{"formula": "ordered Sn0.0625Ge0.875Si0.0625", "sg": "P3m1, #156", "xc": "PET-OMat-S (machine-learned potential)", "formation energy [eV per atom]": 0.03}
{"formula": "CsTlIn2ICl3", "sg": "Pm, #6", "xc": "LDA", "me* [m_e]": 0.51}
{"formula": "Na4Y2ScInSe8", "sg": "C2/m, #12", "xc": "mBJ", "calculated VBM–CBM gap [eV]": 1.53}
{"formula": "Si6S5", "sg": "C2/m, #12", "xc": "PBEsol", "formation energy [eV per atom]": 0.01}
{"formula": "Ti4CoAl3", "sg": "Cm", "case": "+0.5% biaxial strain in the (001) plane", "xc": "HSE06", "calculated VBM–CBM gap [eV]": 0.00}
{"formula": "Pb4HgSe5", "sg": "I4/mmm, #139", "xc": "GAM", "calculated VBM–CBM gap [eV]": 0.00}
{"formula": "CuZrF6", "sg": "P-3, #147", "xc": "HSE06", "maximum spin magnetic moment on a single atom [μB]": 0.863}
{"formula": "Fe5Pt4Mn", "sg": "Pmmm, #47", "xc": "r2SCAN", "D(E) averaged from about 0.2 eV below to about 0.2 eV above EF [states/eV per atom]": 0.566, "electron spin polarization in an energy window around EF [%]": -45.25, "maximum spin magnetic moment on a single atom [μB]": 3.526}